PBEsol+DMFT run on FeNaH₃(11-20) slab (space group P6₃/mmc, no. 194), 10.0 Å thick finished: largest paramagnetic-state d-shell local moment at long times = 1.406 μB, largest instantaneous d-shell magnetic moment = 1.990 μB
PBEsol run on Zn₆Cu₅Pt(001) slab (space group Immm, no. 71), 11.5 Å thick finished: average nearest-neighbor distance = 2.535 Å, separation of the film's two opposite outermost atomic planes = 9.680 Å, closest atom–atom distance = 2.487 Å
HSE06 run on AlTi₂C MAX phase (space group P6₃/mmc, no. 194), Ge replacing C (Ge_C), on 1 of 8 sublattice sites finished: energy of substitution = 4.43 eV
HSE06 run on Zr2TaGe2 (space group P4/mbm), (101) surface, 9.9 Å film finished: average DOS within approximately ±0.2 eV of the Fermi level = 0.436 states/eV per atom
LDA run on MoMg₃O₆ (space group R-3, no. 148), neutral H interstitial (Hᵢ), 40-atom simulation cell, with respect to the elemental phases (remark: doubtful: it includes the strain energy of another functional's geometry) finished: defect formation energy = 0.20 eV
SevenNet-l3i5 (machine-learned potential) run on BaAgP (space group P63/mmc) finished: ΔEf = -0.76 eV per atom
r2SCAN run on Pd₃B (space group Pnma, no. 62) finished: average DOS within approximately ±0.4 eV of the Fermi level = 0.353 states/eV per atom
r2SCAN run on WTi₂C₂ (space group R3m, no. 160), Nb replacing Ti (Nb_Ti) (3-fold site), on 1 of 14 sublattice sites finished: energy of substitution = 0.38 eV
PBEsol run on Co₃Si(100) slab (space group Pmmn, no. 59), 7.9 Å thick finished: computed VBM–CBM gap = 0.00 eV [expt.: bulk Co3Si (phase not stated): band gap 0 eV (metallic, no gap)]
r2SCAN run on W2Ir3Zn (space group P4/mmm), neutral Ir vacancy (next to 4 Ir, 4 W and 4 Zn), 24-atom cell finished: average DOS within approximately ±0.4 eV of the Fermi level = 0.477 states/eV per atom
HSE06 run on FeTi₆Ge₂ (space group P-62m, no. 189), neutral Fe antisite on the Ge site (Fe_Ge), 27-atom simulation cell, with respect to the elemental phases (remark: doubtful: it includes the strain energy of another functional's geometry) finished: defect formation energy = 1.93 eV
HISS run on PaCs₂F₇(001) slab (space group C2/c, no. 15), 7.0 Å thick finished: ionization potential (IP) = 10.04 eV